Calculated properties

With DFT-HSE06, we obtain for Ca₂IrB [R3m] a density of states within about 0.2 eV of the Fermi level of 0.509 states/eV per atom.
With DFT-HSE06, we obtain for Sc₃Au₂Cu [P4/mmm] a density of states within about 0.2 eV of the Fermi level of 0.532 states/eV per atom.
With DFT (LDA), we obtain for B2 cobalt monosilicide a density of states within about 0.2 eV of the Fermi level of 1.005 states/eV per atom, a mean Fermi velocity of 2.578 10⁵ m/s, a spin polarisation near the Fermi level of -25.93 % and a largest spin moment on one atom of 0.188 μB.
With DFT-HSE06, we obtain for LaYIrPd [F-43m] a density of states within about 0.2 eV of the Fermi level of 0.457 states/eV per atom and a mean Fermi velocity of 7.076 10⁵ m/s.
Calculations on Al₃BN₂Sb₂ [P3m1] with rMS-RPBEl yield a density of states within about 0.2 eV of the Fermi level of 0.189 states/eV per atom.
With WC, we obtain for TiCuAl [P4/nmm] a density of states within about 0.2 eV of the Fermi level of 0.627 states/eV per atom.
Calculations on infinite-layer SrCuO₂ with HISS yield a density of states within about 0.2 eV of the Fermi level of 0.135 states/eV per atom.
Calculations on Pt2Mo-type VNi2 [Immm] (-1.6% biaxial strain in the (001) plane) with r2SCAN-L yield a density of states within about 0.2 eV of the Fermi level of 0.815 states/eV per atom and a mean Fermi velocity of 3.598 10⁵ m/s.
With DFT-HSE06, we obtain for Ti₅In [P4/mmm] a density of states within about 0.2 eV of the Fermi level of 0.723 states/eV per atom.
With OFR2, we obtain for CaAu2Si2 [I4/mmm] (on the lattice of CaAu2Ge2) a density of states within about 0.2 eV of the Fermi level of 0.298 states/eV per atom.
With DFT (LDA), we obtain for Sc₄AsSb₂Bi [P2/m] (-3.6% biaxial strain in the (001) plane, other dimensions held) a density of states within about 0.2 eV of the Fermi level of 0.198 states/eV per atom.
With DFT-r2SCAN, we obtain for LuScSe₂ [R3m] a density of states within about 0.2 eV of the Fermi level of 0.322 states/eV per atom, a mean Fermi velocity of 3.070 10⁵ m/s, a Drude plasma energy (mean over directions) of 2.022 eV, a Drude plasma energy (along c) of 1.767 eV, a resistivity times mean free path, ρλ (mean over directions) of 43.72 10⁻¹⁶ Ω m² and a resistivity times mean free path, ρλ (in the basal plane) of 40.27 10⁻¹⁶ Ω m².
Calculations on Rh₂Al₂Sn [P-3m1] (on the lattice of Rh2In2Sn) with r2SCAN+SOC yield a density of states within about 0.2 eV of the Fermi level of 0.454 states/eV per atom.
With r2SCAN+rVV10, we obtain for dhcp palladium a density of states within about 0.2 eV of the Fermi level of 2.110 states/eV per atom and a mean Fermi velocity of 2.422 10⁵ m/s.
Calculations on Hf₂ZrCuN [P4/mmm] with r2SCAN+SOC yield a density of states within about 0.2 eV of the Fermi level of 0.423 states/eV per atom.
With DFT-r2SCAN, we obtain for HfAg5 [P4/mmm] (+1% biaxial strain in the (001) plane) a density of states within about 0.2 eV of the Fermi level of 0.543 states/eV per atom and a mean in-plane stress, positive in tension of 0.754 GPa.
With rev-vdW-DF2, we obtain for Sn2InN [R-3m] a density of states within about 0.2 eV of the Fermi level of 0.339 states/eV per atom and a mean Fermi velocity of 9.949 10⁵ m/s.
Calculations on Sc₄Te₃ [R-3m] (on the lattice of Sc4Se3) with DFT-HSE06 yield a density of states within about 0.2 eV of the Fermi level of 0.354 states/eV per atom.
With DFT-PBEsol, we obtain for Ta2GaC MAX phase [P63/mmc] a density of states within about 0.2 eV of the Fermi level of 0.377 states/eV per atom.
Calculations on WRuCo₂ [P4/mmm] with BEEF-vdW yield a density of states within about 0.2 eV of the Fermi level of 0.880 states/eV per atom, a mean Fermi velocity of 2.957 10⁵ m/s, a shear modulus (Hill average) of 155.4 GPa, a Young's modulus (Hill average) of 392.5 GPa, an elastic constant C11 of 420.2 GPa and an elastic constant C12 of 241.6 GPa.
With HISS, we obtain for Nb₃MoCN₂ [Imm2] a density of states within about 0.2 eV of the Fermi level of 0.273 states/eV per atom.
Calculations on NiCu₂In [P4/mmm] (on the lattice of NiCu2Al) with DFT-PBEsol yield a density of states within about 0.2 eV of the Fermi level of 0.428 states/eV per atom, a mean Fermi velocity of 6.465 10⁵ m/s, a largest spin moment on one atom of 0.000 μB, a Drude plasma energy (mean over directions) of 7.201 eV, a Drude plasma energy (in the basal plane) of 7.582 eV and a Drude plasma energy (along c) of 6.370 eV.
Calculations on Ta2GeSi3 [C2] with r2SCAN+rVV10 yield a density of states within about 0.2 eV of the Fermi level of 0.248 states/eV per atom.
With DFT-PBEsol, we obtain for Nb₂Si [I4/mcm] a density of states within about 0.2 eV of the Fermi level of 0.694 states/eV per atom.
Calculations on Cu₈Ga [I4/mmm] with r2SCAN+rVV10 yield a density of states within about 0.2 eV of the Fermi level of 0.312 states/eV per atom.
Calculations on TaNi [P4/mmm] with MS0 yield a density of states within about 0.2 eV of the Fermi level of 0.902 states/eV per atom and a mean Fermi velocity of 4.497 10⁵ m/s.
Calculations on Sc₃AlSi₂ [Immm] (+3.38% shear strain between [100] and [010]) with r2SCAN+rVV10 yield a density of states within about 0.2 eV of the Fermi level of 0.543 states/eV per atom, an energy relative to the unstrained cell of 7.164 meV/atom and a shear stress of 3.643 GPa.
Calculations on NbAuLi [Cmme] (at 6 GPa) with WC yield a density of states within about 0.2 eV of the Fermi level of 0.504 states/eV per atom.
Calculations on HfPd6In [P4/mmm] with DFT-r2SCAN yield a density of states within about 0.2 eV of the Fermi level of 0.302 states/eV per atom.
With DFT-r2SCAN, we obtain for Ag₃Au₂Zn [P4/mmm] a density of states within about 0.2 eV of the Fermi level of 0.269 states/eV per atom, a Drude plasma energy (mean over directions) of 8.169 eV, a Drude plasma energy (in the basal plane) of 8.225 eV, a Drude plasma energy (along c) of 8.056 eV, a resistivity times mean free path, ρλ (mean over directions) of 9.440 10⁻¹⁶ Ω m² and a resistivity times mean free path, ρλ (in the basal plane) of 9.331 10⁻¹⁶ Ω m².
With DFT-PBEsol, we obtain for Ba3CuN2O [P4/mmm] a density of states within about 0.2 eV of the Fermi level of 0.473 states/eV per atom, a shear modulus (Hill average) of 28.36 GPa, a Young's modulus (Hill average) of 74.90 GPa, an elastic constant C11 of 106.0 GPa, an elastic constant C12 of 43.58 GPa and an elastic constant C13 of 45.70 GPa.
With DFT (LDA), we obtain for BaPdZn2Si [I4mm] (+1.5% shear strain between [110] and [001]) a density of states within about 0.2 eV of the Fermi level of 0.465 states/eV per atom.